[r²SCAN+rVV10] amorphous Ge32Sb26Te28Se14 (remark: a learned potential made the glass; this method failed its lab check; its conductivities tend to be low): vibrational thermal conductivity at 100 K in the Allen–Feldman model = 0.148 W m-1 K-1, vibrational thermal conductivity at 150 K in the Allen–Feldman model = 0.155 W m-1 K-1, vibrational thermal conductivity at 200 K in the Allen–Feldman model = 0.157 W m-1 K-1, vibrational thermal conductivity at 250 K in the Allen–Feldman model = 0.159 W m-1 K-1, vibrational thermal conductivity at 400 K in the Allen–Feldman model = 0.160 W m-1 K-1, vibrational thermal conductivity at 500 K in the Allen–Feldman model = 0.160 W m-1 K-1
[r²SCAN+rVV10] amorphous Sb27Si19Se54 (remark: a learned potential made the glass; this method failed its lab check; its conductivities tend to be low): k_AF (T = 300 K) = 0.126 W m-1 K-1, thermal diffusivity a (T = 300 K) = 0.103 mm²/s
[r²SCAN+rVV10] amorphous Sn10Sb14Te76 (at.%) (remark: a learned potential made the glass; its conductivities tend to be high): minimum thermal conductivity κ_min at room temperature from the Cahill model = 0.24 W m-1 K-1, high-temperature limit of the Cahill-Pohl minimum thermal conductivity = 0.24 W m-1 K-1, longitudinal elastic wave speed = 2.25 km/s, transverse sound speed c_T = 1.19 km/s
[r²SCAN+rVV10] amorphous (PbO)0.46(WO3)0.4(TeO2)0.14 (remark: a learned potential made the glass; the cells have voids): mean Born charge of O = -2.08 e, mean Born charge of Pb = 3.33 e, mean Born charge of Te = 3.75 e, mean Born charge of W = 4.94 e
[r²SCAN+rVV10] amorphous ZrAlTiOx (Zr:Al:Ti = 77:12:11) (remark: a learned potential made the glass): mean Born charge of Al = 3.12 e, mean Born charge of O = -2.51 e, mean Born charge of Ti = 4.72 e, mean Born charge of Zr = 5.18 e
[r²SCAN] amorphous Al35Ti35Ta30 oxide (remark: a learned potential made the glass): ε_s = 18.371
[HSE] amorphous O62.5Al25Hf12.5, Zn_Al (remark: this method failed its lab check; a learned potential made the glass): SD of the (0/-1) level above E_V over sites = 0.14 eV
[a learned potential] amorphous Ge32Si20Sb5Te31S12 (at.%): density = 4.393 g/cm^3, atom density = 33.781 atoms/nm³, mean coordination number ⟨r⟩ = 3.142